Computed values

crystal & space group & case & functional & remark & result \\
\hline
fluorinated (-111) surface of monoclinic HfO2 with 18.3 F atoms per nm² & - & etch step *HfF5 + *O + HF(g) + HF(g) → *HfF5-F + *O-H + HF(g) (HF splitting its H-F bond over HfF5 and O, with a second HF as the proton's relay), 1.31 nm² slab cell & RPBE//r2SCAN+rVV10 & not checked against measurements; other bonds change too; the barrier may be largely the molecule's release from another site; the product isn't quite the equation's; the surface is metastable, as it has a lower form & reverse reaction barrier with an intermediate as the initial state 0.17 eV \\
amorphous Ga-Zn-O with Ga:Zn = 1:2 & - & Zn atom (bonded to 4 O; 3.75 Å from the defect) at an O vacancy holding one H (charge -1; as H on metal; the missing O was bonded to 2 Ga and 2 Zn; nearest metals Ga at 1.8 Å, Zn at 2.6 Å, Zn at 2.8 Å, Zn at 3.3 Å and Zn at 3.4 Å) & HSE06 on r2SCAN geometries & such values missed their lab check; a learned potential made the glass; metals trap two of the electrons, and in HSE06 such forms are almost never as stable as charge +1; includes a lasting rearrangement of the glass & C_Q (e²qQ/h) of ⁶⁷Zn 18.5 MHz \\
SiCl2SiCl3 surface species on ScSi(010) with Sc and Si in the topmost layer (axis lengths c < a < b) & - & - & optB88-vdW//rev-vdW-DF2 & the same calculation in rev-vdW-DF2 missed its lab check; a bond is so stretched that an adsorbate may be little more than its pieces & E_f [HCl(g)/SiH4(g)/H2(g) reference] -7.37 eV \\
bare TiN(100) & - & reaction Hf(MeCp)2Me(OMe) → Hf(MeCp)2Me* + OMe* (Hf(MeCp)2Me(OMe) = methoxo(methyl)bis(methylcyclopentadienyl)hafnium), 1.16 nm² cell & optB88-vdW//r2SCAN+rVV10 & not checked against measurements & ΔE, separated reactants → adsorbed products, annealed surface -1.16 eV \\
amorphous In-Ga-Zn oxide (In:Ga:Zn = 3:2:1) & - & O atom (bonded to 3 In and 1 Zn; to 2 In and 1 Zn without the defect; 3.59 Å from the defect) at an O vacancy (charge +2; the missing O was bonded to 4 In; nearest metals In at 2.4 Å, In at 2.6 Å, In at 2.6 Å, In at 2.7 Å and Ga at 3.8 Å) & DFT-r2SCAN & such values missed their lab check; a learned potential made the glass & ¹⁷O quadrupolar coupling constant C_Q 3.23 MHz; EFG asymmetry parameter η 0.34 \\
the gas-phase dissociative electron attachment e⁻ + SnH(CF3) → SnH + CF3⁻ & - & - & CCSD(T)//ωB97X-D3(BJ) & not checked against measurements & reaction threshold energy from thermochemistry at 0 K 0.61 eV \\
non-polar orthorhombic (Pbcn) HfO2 with Ce on 6.25% of the cation sites & - & clamped to the polar phase's (001) plane at -1% biaxial strain, in its own lowest orientation, one quasi-random Hf30Ce2O64 cell & DFT-r2SCAN & not checked against measurements & theoretical energy gap (counting any defect levels) 2.5 eV \\
zinc-blende silicon carbide & - & chromium substituting for silicon (Cr_Si), charge-neutral, N↑ − N↓ = 2 & DFT-r2SCAN & - & shortest Cr–C distance around Cr (×4) 1.95 Å; k_stretch(Cr–C) for the 4 nearest C atoms 10.2 eV/Å² \\
L12 Al3Sc & Pm-3m & Rh on Sc's site & DFT-PBEsol & not checked against measurements & algebraically smallest eigenvalue of Pij, the elastic dipole tensor (positive if the crystal expands) -3.7 eV; second-largest principal component of the elastic dipole tensor (positive if the defect expands the lattice) -3.7 eV; maximum eigenvalue of the elastic dipole tensor Pij (positive = expansive) 1.1 eV \\
the gas-phase dissociation Ta(OEt)5⁺ → Ta(OEt)4 + OEt⁺ (rearranged) & - & - & ωB97M-V//ωB97X-D3(BJ) & not checked against measurements & E_diss at 0 K 2.67 eV \\
pristine Ru(0001) & - & surface Ru atom (bonded to 9 Ru, and to O of the adsorbate; level with the adsorbate-free surface's top heavy atom; one of 3 alike) beside the adsorbed product of the step H2O → OH* + H* (H2O dissociates at a bond to H), adsorption density 0.99 nm⁻² & PBEsol ΔSCF on r2SCAN+rVV10 geometries & the product may have lower forms & EB(Ru 3d5/2) (EF = 0, calibrated to one experimental line) 279.82 eV; Ru 3d5/2 core-level shift with respect to the substrate line -0.18 eV \\
reaction cyclo[CCHCHCHCH]* → CHCHCHCHC* on Si-terminated TiSi(210) (axes b < c < a) & - & - & rev-vdW-DF2 & not checked against measurements & ΔE of reaction with adsorbates at infinite separation 0.34 eV \\
Cr adatom on a freestanding 2H-MoSe2 monolayer & - & - & DFT-HSE06 & such values missed their lab check & (+1/0) thermodynamic transition level above the valence band edge 1.21 eV; (+1/0) thermodynamic transition level below the conduction band edge 0.76 eV; absolute (+1/0) transition level (vacuum level = 0) -4.51 eV \\
Cd-doped tetragonal (P42/nmc) Hf0.5Zr0.5O2 with Cd on 9.38% of cation sites and compensating vacancies on 4.69% of O sites & - & fully relaxed Zr15Hf14Cd3O61 supercell, one special quasi-random structure & DFT-PBEsol & not checked against measurements; the tetragonal cell is distorted, and is tetragonal only on average & short lattice constant of the pseudocubic cell 5.092 Å; intermediate edge length of the pseudocubic cell 5.104 Å; largest pseudocubic lattice parameter 5.120 Å \\
HCHO adsorbed on Mo/Si-terminated tetragonal MoSi2(110) & - & - & r2SCAN+rVV10//rev-vdW-DF2 & the same calculation in rev-vdW-DF2 missed its lab check on binding energies & ΔG_ads (harmonic approximation, 200 °C, 10 Pa) -0.85 eV; ΔG_ads (harmonic approximation, 300 °C, 10 Pa) -0.58 eV; ΔG_ads (harmonic approximation, 400 °C, 10 Pa) -0.31 eV \\
β-ZrF4 (-111) facet & - & reaction Zr(CH3)3* + F* + Al(CH3)3(g) → Zr(CH3)4* + AlF(CH3)2(g) at a top Zr atom (originally bonded to 6 F), 1.80 nm² slab cell & RPBE//r2SCAN+rVV10 & not checked against measurements & reaction energy of the ligand's uptake 0.47 eV \\